## Cu1 Ni1 Pd1 Si3 Y3 (P-6), +2.4% equibiaxial strain in (0001)
WC results
N(E) within ~0.2 eV of EF: 0.335 states/eV per atom